Calculated properties

When a Lu–F defect pair (Lu_Hf–F_O) in m-HfO₂ (charge +1, spin 1/2, on the O site with 3 Hf at a mean 2.08 Å, about C1 symmetry, nucleus: Hf with 7 O at 2.04 to 2.26 Å, 3.51 Å from the atom with the most spin) is calculated with DD-PBE0 on HSE06 geometries (remark: the isotropic part lacks core polarization), the A_iso(¹⁷⁷Hf) is -4.16 MHz and the dipolar ¹⁷⁷Hf hyperfine coupling constant T (A∥ = a_iso + 2T) is 0.05 MHz.